Compound & Symmetry & Case & Theory & Remark & Result \\
\hline
TiMoNi$_2$Al$_4$ & #25 & neutral missing nickel atom (v$_{Ni}$) (next to 6 Al, 4 Ni and 2 Ti), 32-atom cell & HSE & - & electronic density of states near the Fermi level (within about 0.4 eV) 0.415 states/eV per atom \\
ordered In$_{0.4}$Al$_{0.6}$P$_{0.8}$As$_{0.2}$ & #44 & - & r2SCAN+D4 & doubtful: it includes the strain energy of another functional's geometry & heat of formation -0.6 eV atom⁻¹ \\
Hf$_4$Ti$_2$CN$_5$ & #156 & neutral missing hafnium atom (v$_{Hf}$) (site 4 of 4), 48-atom cell & r2SCAN+SOC & - & electronic density of states near the Fermi level (within about 0.4 eV) 0.286 states/eV per atom \\
Cd5HgO6 & C2/m & (010) surface, 5.0 Å film & GGA-PBEsol & - & electronic density of states near the Fermi level (within about 0.2 eV) 0.312 states/eV per atom \\
Lu2TaNbO8 & P2 & - & r²SCAN & - & average distance between Ta and its 6 nearest neighbours 2.023 Å; average distance between Nb and its 6 nearest neighbours 2.029 Å \\
silver gallium telluride & #160 & substitutional sulfur impurity at the tellurium site (S$_{Te}$) (next to 1 Ag and 3 Ga), 1 in 14 & HSE & - & electronic density of states near the Fermi level (within about 0.4 eV) 0.155 states/eV per atom \\
BaMgGa$_3$ & #119 & - & r²SCAN & - & bulk modulus 47 GPa \\
ordered GaP$_{0.5}$As$_{0.25}$Sb$_{0.25}$ & #17 & substitutional nitrogen impurity at the phosphorus site (N$_{P}$) (site 1 of 2), 1 in 8 & HSE & - & calculated gap between the highest occupied and lowest unoccupied levels 0.373 eV \\